Computed values

formula	space group	theory	result
Y2HfZn6	P6/mmm	DFT-r2SCAN	volume magnetization μ_0M 0.039 T; spin polarization at the Fermi level -15 %
TlYCrCl6	C2	r2SCAN+U+rVV10	formation energy from the elements -1.85 eV per atom
Ba8PtAu4	R-3m	DFT-r2SCAN	interband contribution to ε_2 at 3 eV 1.7; interband contribution to ε_2 at 5 eV 3.2
FeU2S5	C2/c	DFT-HSE06	calculated band gap 1.83 eV
La4ScZn5	P4/mmm	DFT-r2SCAN	volume 24.7 Å³ per atom
FeBPO4(OH)2	P3221	r2SCAN+U	logarithmic volume derivative of the magnetic moment 0.00; bulk modulus of elasticity 94.8 GPa
YAl11	I41/amd	DFT-r2SCAN	density of states at the Fermi energy 0.41 per eV per atom
Sr2AuZn4Sn3	P-4m2	DFT-r2SCAN	ħω_p (intraband, unscreened) 4.41 eV; lowest bare plasma energy over all polarisations 2.82 eV; lowest plasmon energy 11.88 eV; absorptance averaged over the solar spectrum in the opaque limit 43 %; daylight transmittance of a 10 nm film 19 %; spectral width of the indefinite-permittivity range 0.00 eV